With DFT-r2SCAN, we obtain for phosphorus substituted for nickel at the (101) twin boundary in MnP-structured NiSi (segregant areal density 0.99 nm^-2) (remark: not checked against measurements; a lower structure may exist) a segregation energy from the same sort of site in bulk NiSi (negative if bound) (most stable site) of -1.97 eV.